{"compound": "a-InGaZnO₄ cooled at a rate of 3 × 10¹² K/s", "system": "Ga atom (with a share of the trapped electrons; neighbours O at 1.85, 1.89 and 1.91 Å; nearest metal Ga at 2.57 Å; 1.72 Å from the defect) at an O vacancy (charge 0; the missing O was bonded to 1 In and 2 Ga; nearest metals Ga at 1.5 Å, Ga at 1.7 Å, In at 2.4 Å, In at 3.2 Å and Ga at 3.6 Å)", "method": "DFT-r2SCAN", "remark": "not checked against measurements; a learned potential made the glass; with the core hole its sign may differ", "initial-state Ga 1s binding energy relative to the average for gallium in the defect-free film [eV]": 0.30, "Ga 1s binding energy shift without final-state effects, relative to the same atom in the absence of the defect [eV]": 0.27}